First-principles data

r2SCAN run on Os (osmium) (#194), freestanding 0.65 nm (0001) film, thickness: 3 atomic layers, top-side adsorbate: ordered Cl at 7.7 atoms/nm², temperature: 300 K, transport direction: [11-20] (remark: not checked against measurements; the adsorbed atoms are so close that they probably repel and overlap) finished: ballistic conductance per unit width = 9.25 G₀/nm, Sharvin conductance per unit area = 1.11 ×10¹⁵ S/m², (G_bal/A)/(G_bal/A)_bulk = 0.942, relative conductivity σ/σ_bulk (constant-τ approximation, same τ for both) = 0.756, ballistic conductance normalised by that of the bare film for the same transport direction = 0.749
HSE06 ΔSCF on r²SCAN+rVV10 geometries run on hydroxylated monoclinic HfO2(-111), with 2.3 terminal OH, 2.3 bridging OH and 2.3 H2O per nm², Cl atom (bonded to Hf of the surface; accepting 3 H bonds from O) of reacted HCl (split into Cl (on Hf) and H (on O)), coverage 0.76 per nm² (remark: its lab check passed, but had no case like this; other products may be lower) finished: Cl 2p3/2 core ionization energy (relative to the vacuum level of the surface with no adsorbate, calibrated using one experimental peak) = 203.36 eV
r²SCAN+rVV10 run on 2H-molybdenum ditelluride, Pb-on-Mo substitution finished: d_min(Pb–Te), q = -2 = 2.92 Å, magnitude of the Pb displacement from its lattice site for defect charge -2 = 0.36 Å
rev-vdW-DF2 run on reaction Rh(acac)(cod)* → Rh(CH3C(O)CHC(CH2)O)(cod)* + H* on Rh(111) precovered with 10.2 Si per nm², 1.57 nm² cell, acac: acetylacetonate, cod: 1,5-cyclooctadiene finished: C-H bond length in the transition state (breaking bond) = 1.83 Å, magnitude of the imaginary frequency at the transition state in the rigid-slab approximation = 341 1/cm, net charge on the adsorbate at the saddle point (Bader partitioning) = -2.54 e, ZPE correction to E_a,fwd = -0.18 eV
B3LYP-D4/C-PCM run on wet-etch step in which HCl in water breaks the Y-O bond of the Y2O3 cluster model Y(OH)2(H2O)-OY(OH)2(H2O), pathway with the new ligand coordinating to the metal first, 3 additional explicit waters, preformed etchant complex at 1 mol/L (remark: this method missed its lab check; the metal has fewer neighbors than in many solids, so may react far more easily than its film; the metal may hold too few waters; ωB97M-V's barriers on metals are below measured ones; forms with a further bridge, which can be much lower, were left out) finished: free energy rise between the two structures that determine the ωB97M-V barrier (25 °C) = 44.4 kJ/mol
r2SCAN run on InGaZnO4 (R3m) with W on 6.25% of the Ga sites (7.7×10²⁰ cm⁻³), crystal with Ga and Zn in separate layers, periodic array of neutral dopants, at the undoped r2SCAN lattice, site symmetry 3m, no spin-orbit coupling (remark: not checked against measurements; another form is close in energy, and other methods may prefer it) finished: ε_F − ε_c for rigid undoped-host bands at matched electron concentration = 1.000 eV, DOS(E_F) of the pristine host under equivalent rigid-band electron doping = 1.5e+21 per eV per cm³
r2SCAN run on InP (indium(III) phosphide), Mg-on-In substitution neighboring antisite P on the In sublattice, charge -1, C1 symmetry, local vibrational mode: the 7th highest of 14 found about its light atoms, mostly of atoms other than the defect's P and Mg, in a phonon gap (remark: further local modes may be missing) finished: fractional contribution of the defect's magnesium atom to the kinetic energy of the mode = 0.03
r²SCAN ΔSCF on r²SCAN+rVV10 geometries run on clean (001) face of TiSi2 in the C54 structure, C atom (bonded to 3 H and Si; one of 4 alike) of intact adsorbed SiMe3(NHSiMe3), at a coverage of 0.64/nm² (remark: not checked against measurements; the thin slab distorts; the surface is metastable, as it has a lower form; a bond of the surface opens; the hole is probably overscreened in this small cell) finished: core-level C 1s binding-energy shift (relative to C bonded to 3 H and Si in gaseous SiMe3(NHSiMe3), after adding the adsorbate-free surface's work function) = -0.86 eV
r2SCAN run on ZnTe (zinc telluride) (#216), H interstitial at the Te-core 30° Shockley partial dislocation, b = 1/6⟨112⟩, ξ ∥ ⟨110⟩, slip plane (111), lowest-energy core configuration found, one defect every 17.3 Å along the line (remark: not checked against measurements; includes the potential of a charged line, which depends on the cell) finished: core-site defect level (+1/-1) above bulk E_v = 1.45 eV
r²SCAN+rVV10//rev-vdW-DF2 run on reaction SiHCl3* → SiCl3* + H* on Si-terminated TaSi2(10-12) precovered with 7.9 CH3 per nm², lateral cell area: 1.53 nm² (remark: the same calculation in rev-vdW-DF2 missed its lab check on clean surfaces' barriers; the surface itself rearranges; the layer has a lower arrangement that the search missed; the barrier may be too low, as DFT didn't follow the whole path) finished: barrier height from the adsorbed reactant to the transition state = 1.20 eV
HSE06 on r²SCAN geometries run on amorphous In2O3, In atom (bonded to 5 O; 3.58 Å from the defect) at interstitial H (charge -1; as H on metal; nearest metals In at 1.9 Å, In at 2.8 Å, In at 2.8 Å, In at 3.1 Å and In at 3.5 Å) (remark: such values missed their lab check, which had only other elements; a learned potential made the glass; usually not the lowest form at this charge) finished: ¹¹⁵In nuclear quadrupole coupling constant (C_Q) = 296 MHz
r²SCAN+rVV10//rev-vdW-DF2 run on reaction HfCp2Cl2* + SiH3* → HfCp2Cl* + SiH3Cl* on Si-terminated HfSi(210) (axes b < c < a) (remark: this method puts whole depositions too far uphill) finished: reaction energy relative to isolated adsorbed species, without coadsorbate interactions = 0.58 eV
r2SCAN run on Si dangling bond backed by two O and one Si near the SiO2/Si(001) interface (model 2), 0.9 Å into the amorphous SiO2 from interface 1, total charge 0, reaction: Si-F → bare Si + F in a nearby bond (remark: one path at one site in one model; the end is hardly a minimum; not checked against measurements) finished: total-energy change from initial to final state = 3.11 eV
r2SCAN run on dangling bond of Si3≡Si• type near the Si(001)/Al2O3 interface, 0.5 Å into the Si from interface 2, the lower (001) face of Si against Al2O3, total charge 0, reaction: Si-H + H2O → Si-OH + H2 (remark: one path at one site in one model; the reactants have a lower arrangement; only H's modes are counted; not checked against measurements) finished: change in forward barrier height due to zero-point energy, for hydrogen = -0.155 eV, ZPE correction to the forward barrier (D) = -0.110 eV, zero-point correction to the reverse barrier with hydrogen = -0.007 eV, zero-point shift of the backward barrier, ²H = -0.005 eV, ΔE_ZPE (reaction, H) = -0.148 eV, ZPE(final state) − ZPE(initial state), D isotope = -0.105 eV
rev-vdW-DF2 run on RuF4 adsorbed on Al-terminated RuAl(100) precovered with 7.4 C per nm², 1.07 nm² cell (remark: this method missed its lab check on clean surfaces; the surface itself rearranges; the layer rearranges into a lower form than its reference; the search may have missed a lower arrangement of the layer) finished: chemisorption or physisorption energy (negative if bound) = -7.97 eV, coverage-induced change in adsorption energy from the clean surface (positive if weaker) = 0.42 eV
RPBE on r²SCAN geometries run on TiN (Fm-3m), Ir on N's site (remark: not checked against measurements) finished: defect formation energy of dissolved Ir, chemical potentials set by bulk Ir and N2 = 6.83 eV